With DFT-r2SCAN, we obtain for Ca6Ga2Sb [Immm] a saturation magnetisation μ_0M_s of 0.045 T and a spin polarization at the Fermi level of 12 %.

Calculations on monoclinic Cs3Y2PuSe6 [C2/m] with r2SCAN+rVV10 yield a saturation magnetisation μ_0M_s of 0.15 T.

Calculations on triclinic KPdH2Cl8 [P-1] with r2SCAN+rVV10 yield a saturation magnetisation μ_0M_s of 0.042 T.

Calculations on La3Ga3Al [C2/m] with DFT-r2SCAN yield a saturation magnetisation μ_0M_s of 0.058 T and a spin polarization at the Fermi level of 25 %.

With r2SCAN+U+rVV10, we obtain for trigonal CsMn2SnCl8 [P-3] a saturation magnetisation μ_0M_s of 0.31 T.

Calculations on monoclinic C3H4EuN4O3 [P21/c] with r2SCAN+rVV10 yield a saturation magnetisation μ_0M_s of 0.48 T.

With DFT-r2SCAN, we obtain for rhombohedral TlCu(SeO4)2 [R-3] a saturation magnetisation μ_0M_s of 0.13 T.

With r2SCAN+rVV10, we obtain for SrIn2UCl8 [Pmmm] a saturation magnetisation μ_0M_s of 0.068 T.